Crystal, Symmetry, Functional, Result
Cu6GaSi, P-6m2, r²SCAN, "electrons per atom (filled shells, Cu 3d) 9.7; band centre from the Fermi level (filled shells, Cu 3d) -3.53 eV; electrons per atom (filled shells, Ga 4s) 1.4; band centre from the Fermi level (filled shells, Ga 4s) -7.34 eV; electrons per atom (filled shells, Ga 4p) 2.9; band centre from the Fermi level (filled shells, Ga 4p) -4.10 eV"
LiBF4·H2O, Pnna, r²SCAN, "electrons per atom (filled shells, F 2p) 5.6; band centre from the valence band top (filled shells, F 2p) -2.71 eV"
Pa2CH2, P-3m1, r²SCAN, "electrons per atom (filled shells, Pa 6d) 2.8; electrons per atom (filled shells, Pa 5f) 1.5; band centre from the Fermi level (filled shells, Pa 5f) -1.61 eV; electrons per atom (filled shells, C 2p) 2.9; band centre from the Fermi level (filled shells, C 2p) -2.75 eV; electrons per atom (filled shells, H 1s) 1.0"
VPt5P, P4/mmm, r²SCAN, "electrons per atom (filled shells, V 3d) 3.7; band centre from the Fermi level (filled shells, V 3d) -2.21 eV; electrons per atom (filled shells, Pt 5d) 8.9; band centre from the Fermi level (filled shells, Pt 5d) -4.05 eV; electrons per atom (filled shells, P 3p) 3.5; band centre from the Fermi level (filled shells, P 3p) -6.64 eV"
NiPt, P2/m, r²SCAN, "electrons per atom (filled shells, Ni 3d) 8.7; band centre from the Fermi level (filled shells, Ni 3d) -2.36 eV; electrons per atom (filled shells, Pt 5d) 9.0; band centre from the Fermi level (filled shells, Pt 5d) -3.74 eV"
Hf4AlC2, Cmcm, r²SCAN, "electrons per atom (filled shells, Hf 5d) 2.9; band centre from the Fermi level (filled shells, Hf 5d) -2.51 eV; electrons per atom (filled shells, Al 3p) 2.4; band centre from the Fermi level (filled shells, Al 3p) -2.20 eV; electrons per atom (filled shells, C 2p) 3.3; band centre from the Fermi level (filled shells, C 2p) -3.19 eV"
SrLa2Si2, P4/mbm, r²SCAN, "electrons per atom (filled shells, La 5d) 2.2; band centre from the Fermi level (filled shells, La 5d) -1.49 eV; electrons per atom (filled shells, La 4f) 0.1; band centre from the Fermi level (filled shells, La 4f) -1.17 eV; electrons per atom (filled shells, Si 3p) 3.2; band centre from the Fermi level (filled shells, Si 3p) -1.92 eV"
NaBa2AmO6, Fm-3m, r²SCAN, "electrons per atom (filled shells, O 2p) 4.8; band centre from the valence band top (filled shells, O 2p) -2.52 eV"
Ba2ZrVS6, Fm-3m, r²SCAN, "electrons per atom (filled shells, Ba 5p) 6.0; band centre from the Fermi level (filled shells, Ba 5p) -12.68 eV; electrons per atom (filled shells, Zr 4d) 2.8; electrons per atom (filled shells, V 3d) 3.6; band centre from the Fermi level (filled shells, V 3d) -2.78 eV; electrons per atom (filled shells, S 3p) 4.9"
KCu2InF8, I422, r2SCAN+U, "electrons per atom (filled shells, In 5p) 0.5; band centre from the valence band top (filled shells, In 5p) -3.33 eV; electrons per atom (filled shells, F 2p) 5.7; band centre from the valence band top (filled shells, F 2p) -2.06 eV"
RhAsS, Pca2_1, r²SCAN, "electrons per atom (filled shells, Rh 4d) 8.1; band centre from the valence band top (filled shells, Rh 4d) -2.45 eV; electrons per atom (filled shells, As 4s) 1.6; band centre from the valence band top (filled shells, As 4s) -10.71 eV; electrons per atom (filled shells, As 4p) 3.2; band centre from the valence band top (filled shells, As 4p) -3.42 eV"
Pd2VTe3, P2_1/m, r2SCAN+rVV10, "electrons per atom (filled shells, Pd 4d) 9.3; band centre from the Fermi level (filled shells, Pd 4d) -3.32 eV; electrons per atom (filled shells, V 3d) 3.9; band centre from the Fermi level (filled shells, V 3d) -1.73 eV; electrons per atom (filled shells, Te 5s) 1.8; band centre from the Fermi level (filled shells, Te 5s) -11.52 eV"